Simulation summary

According to r²SCAN, Sn migration by the vacancy mechanism in Ti2AlN (P63/mmc) (on Al's site, paired with a vacancy of Al) (remark: not checked against measurements; activation energies built on it missed their lab check) has a migration barrier within the (001) plane of 0.77 eV and a maximum saddle-point energy of the dopant-moving jumps, with the lowest dopant–vacancy pair as zero of 0.61 eV.
At the RPBE on r2SCAN geometries level, Pt migration by the interstitial mechanism in V2AlC (P63/mmc) (remark: not checked against measurements) shows a migration barrier within the (001) plane of 0.30 eV, an E$_{m}$ (3D), upper bound of 9.27 eV and a formation energy of the highest transition state for Pt migration, referenced to bulk Pt of 1.85 eV.
According to optB86b-vdW on r2SCAN geometries, lanthanum diffusion via vacancies in Zr (P6$_{3}$/mmc, hexagonal) (on Zr's site, paired with a vacancy of Zr) (remark: not checked against measurements) has a migration barrier in all three dimensions of 0.79 eV, a maximum saddle-point energy of the dopant-moving jumps, with the lowest dopant–vacancy pair as zero of 0.81 eV and a binding energy of the solute–vacancy pair (positive values mean binding) of 0.44 eV.
According to optB86b-vdW on r2SCAN geometries, molybdenum diffusion via vacancies in NbSi$_{2}$ (P6$_{2}$22, hexagonal) (on Nb's site, paired with a vacancy of Nb) (remark: not checked against measurements; an upper bound; activation energies built on it missed their lab check) has an energy barrier for migration parallel to [001] of 4.99 eV, an E$_{m}$ (3D), upper bound of 5.07 eV and a maximum saddle-point energy of the dopant-moving jumps, with the lowest dopant–vacancy pair as zero of 4.92 eV.
According to r²SCAN, beryllium diffusion via vacancies in AlTa$_{2}$C (P6$_{3}$/mmc, hexagonal) (on Al's site, paired with a vacancy of Al) (remark: not checked against measurements; activation energies built on it missed their lab check) has a migration barrier within the (001) plane of 0.69 eV and a maximum saddle-point energy of the dopant-moving jumps, with the lowest dopant–vacancy pair as zero of 0.58 eV.
At the optB86b-vdW on r2SCAN geometries level, nickel diffusion via vacancies in VN (P-6m2, hexagonal) (on N's site, paired with a vacancy of N) (remark: not checked against measurements; a lower path may be missing; activation energies built on it missed their lab check) shows a migration barrier within the (001) plane of 2.97 eV and a maximum saddle-point energy of the dopant-moving jumps, with the lowest dopant–vacancy pair as zero of 2.97 eV.
At the HSE06 on r2SCAN geometries level, interstitial nickel diffusion in Ta$_{5}$N$_{6}$ (P6$_{3}$/mcm, hexagonal) (remark: not checked against measurements; may be a little too low, as the path may rely on the cell's periodic images; a hybrid on so coarse a k-mesh is unreliable in a metal) shows a migration barrier within the (001) plane of 2.94 eV.
According to RPBE on r2SCAN geometries, silicon diffusion via vacancies in HfC (Fm-3m, cubic) (on Hf's site, paired with a vacancy of Hf) (remark: not checked against measurements; a lower path may be missing; activation energies built on it missed their lab check) has a migration barrier in all three dimensions of 4.10 eV and a maximum saddle-point energy of the dopant-moving jumps, with the lowest dopant–vacancy pair as zero of 2.10 eV.